DFT results

Formula & Symmetry & Case & Method & Remark & Result \\
\hline
MnNaP(100) & #129 & d$_{slab}$ = 3.8 Å & LDA & - & work function 2.7 eV \\
CoFe$_{4}$ & #87 & point defect Fe$_{\mathrm{Co}}^{×}$, 25-atom simulation cell & HSE06 & - & net spin moment of the cell 67.64 μB; largest spin moment on one atom 3.116 μB \\
HfI$_{8}$Zr & #3 & - & PBE & doubtful: it includes the strain energy of another functional's geometry & energy of mixing from HfI4 and ZrI4 in the P2/c structure -1.533 meV/atom \\
MoN & P3m1 & neutral Mo vacancy, 36-atom cell & PBEsol & - & mean outward shift of the defect site's first shell of neighbours 0.059 Å; largest shift of a host atom 0.111 Å \\